Simulation summary

compound & space group & system & method & result \\
\hline
W & Im$\bar{3}$m & free-standing 1.19 nm thick (111) film, 13 atomic layers & r2SCAN meta-GGA & Fermi-level DOS per atom 0.550 states/(eV atom) \\
Al & Fm-3m & free-standing 1.03 nm diameter [100] nanowire, 21 atoms per repeat & RPBE on rescaled r2SCAN geometries & Fermi-level DOS per atom 0.790 states/(eV atom) \\
Si$_2$W & I4/mmm & free-standing 0.68 nm thick (110) film, 3 atomic layers, with 5.6 N atoms/nm² adsorbed in an ordered layer on the top face & PBEsol on rescaled r2SCAN geometries & DOS at E$_F$ per conductor atom 0.717 states/(eV atom) \\
Ru & P6$_3$/mmc & free-standing 0.85 nm thick (0001) film, 4 atomic layers & PBEsol on rescaled r2SCAN geometries & Fermi-level DOS per atom 1.26 states/(eV atom) \\